ZnNi2ScY (Imm2, No. 44), (010) surface plane, film thickness 10.4 Å
functional: HSE06
remark: doubtful: it includes the strain energy of another functional's geometry
surface energy: 1.51 J/m2

BaZnIn3 (I4mm), (100) surface, 7.1 Å film
functional: GGA-PBEsol
surface energy: 0.75 J/m2

TiSn4Se10 (P-3m1), neutral Se vacancy (site 5 of 5), 45-atom cell
functional: HISS
computed widest gap near the Fermi level: 0.995 eV
computed gap between filled and empty levels: 0.995 eV

Ti8C5 (R-3m, No. 166), tantalum atom occupying a titanium lattice site (3-fold site), 1/16 substitution
functional: MS-B86bl
density of states within about 0.4 eV of the Fermi level: 0.436 states/eV per atom

Ge6Si5C (Pmm2), In substituting for Si (site 2 of 5), 1 in 20
functional: r2SCAN+SOC
remark: doubtful: it includes the strain energy of another functional's geometry
substitution energy: -0.05 eV

Bi3Sb3O3AsS5 (Cmm2), middle pair
functional: TM
computed gap between filled and empty levels: 0.000 eV

MgCaS2, (001)-cut slab, roughly 8 angstroms thick, using the ordered phase's crystallographic axes
functional: GGA-PBEsol
ionization energy: 5.15 eV

WTaN (P31m, No. 157)
functional: rMS-RPBEl
density of states within about 0.4 eV of the Fermi level: 0.464 states/eV per atom

CuPd2Mg (I4/mmm, No. 139), gold atom occupying a palladium lattice site (site 1 of 2), 1/16 substitution
functional: BEEF-vdW
density of states within about 0.4 eV of the Fermi level: 0.251 states/eV per atom

Bi4ScSbTe9 (Cm, No. 8)
functional: r2SCAN+D3(BJ)
volume: 33.9 Å³/atom

Nb6Ti2Zr (C2/m, No. 12), (010) surface plane, film thickness 9.2 Å
functional: PET-MAD-S 1.6 (machine-learned potential)
surface energy: 2.00 J/m2

In2Pd (I4/mcm, No. 140), (100) surface plane, film thickness 9.8 Å
functional: HSE06
computed band gap: 0.00 eV

Mo5Ti3 (C2/m, No. 12), (010) surface plane, film thickness 11.2 Å
functional: HSE06
work function: 4.66 eV

TiMo2TaSi4 (Pmm2), W substituting for Mo (next to 2 Mo, 6 Si and 4 Ta), 1 in 8
functional: optB88-vdW
remark: doubtful: it includes the strain energy of another functional's geometry
substitution energy: 0.37 eV

Al7Ni3CoRh3 (P1, No. 1), neutral cobalt-on-nickel antisite (next to 8 Al, 2 Co and 4 Rh), 28-atom simulation cell, with respect to the elemental phases
functional: HSE06
remark: doubtful: it includes the strain energy of another functional's geometry
defect formation energy: 0.17 eV

Co2MnSi (P4/mmm, No. 123), antimony atom occupying a silicon lattice site, 1/8 substitution
functional: r2SCAN+rVV10
density of states within about 0.4 eV of the Fermi level: 0.309 states/eV per atom
spin polarisation near the Fermi level: 87.47 %
net spin moment of the cell: 41 μB
largest spin moment on one atom: 3.250 μB

NaLi2Sb (Fm-3m), (110) surface, 21.5 Å film
functional: HISS+SOC
computed smallest direct gap: 1.440 eV

Ir3Se2Te4 (C2/m, No. 12), (110) surface plane, film thickness 15.4 Å
functional: r²SCAN
density of states within about 0.2 eV of the Fermi level: 0.291 states/eV per atom

TlKTe2 (I4/mcm, No. 140), lead atom occupying a thallium lattice site, 1/8 substitution
functional: HSE06
remark: doubtful
substitution energy: 0.12 eV

CdCaI4 (C2/m, No. 12), bromine atom occupying an iodine lattice site (next to 1 Ca and 2 Cd), 1/24 substitution
functional: PET-OMat-S+D3(BJ) (machine-learned potential)
substitution energy: -0.40 eV

Al2FeLaO6 (R3, No. 146)
functional: HSE06
remark: not the ground state
energy of formation: -2.84 eV/atom

CrCuBaTe3 (P21/m, No. 11)
functional: MS-PBEl
remark: doubtful: it includes the strain energy of another functional's geometry
energy of formation: -0.78 eV/atom

WNbGe4 (C2/m, No. 12), (110) surface plane, film thickness 9.3 Å
functional: LDA
remark: doubtful: it includes the strain energy of another functional's geometry
surface energy: 1.97 J/m2

AlLa6Te2 (P-62m, No. 189), (10-10) surface plane, film thickness 22.4 Å
functional: MS-PBEl
density of states within about 0.2 eV of the Fermi level: 1.291 states/eV per atom